Calculated properties

| Formula | Space group | Method | Result |
|---|---|---|---|
| Mn2NaKCl6 | C2/c | r2SCAN+U+rVV10 | electron density of states mass 0.60 m_e; effective density of conduction states at 300 K 1.2e+19 per cm³; distance to the next conduction band of its spin 0.27 eV; hole mass 18 m_e; hole density of states mass 12 m_e; effective density of valence states at 300 K 1e+21 per cm³ |
| AgYSrS3 | C2/m | r²SCAN | energy above hull 4 meV/atom; cohesive energy 4.82 eV/atom; density 4.52 g/cm³ |
| AlAu3 | C2/m | r²SCAN | elastic constant (C44) 55.9 GPa; elastic constant (C55) 39.6 GPa; elastic constant (C66) 42.2 GPa; elastic constant (C15) -12.3 GPa; elastic constant (C25) -0.5 GPa; elastic constant (C35) -26.4 GPa |
| BaN | C2/m | r2SCAN+rVV10 | net magnetic moment 0.00 μB per atom |